PBE+D3(BJ) gives Bi2Sb2Te3Se3 [Pm] a heat of formation of -0.24 eV/atom.